Computed values

Formula  Space group  Case  Method  Remark  ²⁵Mg isotropic hyperfine coupling constant [MHz]  Anisotropic ²⁵Mg hyperfine coupling constant b (A∥ = a + 2b) [MHz]
MgO (magnesium oxide)  Fm-3m, no. 225  Tc<sub>Mg</sub> defect, charge +2, spin 3/2, about Oh symmetry, nucleus: Mg with 6 O at 2.05 to 2.15 Å, 3.04 Å from the atom with the most spin, mean of 12 alike  DD-PBE0 on HSE06 geometries  the isotropic part lacks core polarization  -0.49  -0.17
4H-silicon carbide  -  (Mg<sub>Si</sub>–Mg<sub>Si</sub>) defect complex, 4H polytype, charge 0, spin 2, on the hexagonal site of Si and the quasi-cubic site of Si, about C1 symmetry, nucleus: Mg with 4 C at 2.05 to 2.15 Å, part of the defect, 2.09 Å from the atom with the most spin  r2SCAN on HSE06 geometries  a state with opposed spins is lower; the ground state is unsure; the isotropic part lacks core polarization  2.11  -0.62